With DFT (PBEsol), we obtain for a single adatom of Co on Cu(111) with one quarter of its top-layer sites taken by Mo (remark: functionals disagree on its spin; the added element's arrangement is assumed) a minimum adatom–Mo distance in the ground-state adsorption geometry of 2.10 angstrom, a h_ad at the global-minimum site (zero at the clean surface's outermost atom) of 1.61 angstrom, a Bader charge in the ground-state adsorption site of -0.02 e and an absolute value of the Hirshfeld-projected spin moment on the adatom, most stable site of 0.97 Bohr magnetons.